Simulation summary

* bare TiN(100), reaction Mo(PhEt)2 → C16H19Mo* + H* (by C-H scission, on the surface's metal atoms; Mo(PhEt)2 = bis(ethylbenzene)molybdenum) at a full inhibitor layer of bis(dimethylamino)dimethylsilane (bound by SiMe2(NMe2)2 → SiC4H12N* + C2H6N*; 1.1 per nm²), less one molecule per cell,, 1.78 nm² cell, gas at 10 Pa: transition-state theory on r2SCAN+rVV10 (remark: not checked against measurements; a structure isn't fully relaxed; from a constrained structure, not a true saddle; with estimated vibrations) log10(r_net / s⁻¹) per site at 150 °C, competing reactions neglected -2.3, log10(r_net / s⁻¹) per site at 250 °C, competing reactions neglected -2.2, log10(r_net / s⁻¹) per site at 350 °C, competing reactions neglected -2.1
* pristine Mo(110), reaction [O]* + MoO2Cl2 → Cl* + [O]MoO2Cl* at a full inhibitor layer of CF3COOH (bound by CF3COOH → C2OF3* + O* + ½ H2; 3.9 per nm²), 1.54 nm² surface unit cell, gas-phase pressure of 10 Pa: transition-state theory on optB88-vdW//r2SCAN+rVV10 (remark: not checked against measurements; the product can fall back, so it assumes a further step that takes 1 s; with estimated vibrations) log10(r_net / s⁻¹) per site at 250 °C, competing reactions neglected -10.8, log10(r_net / s⁻¹) per site at 400 °C, competing reactions neglected -11.1, log10(r_net / s⁻¹) per site at 550 °C, competing reactions neglected -11.6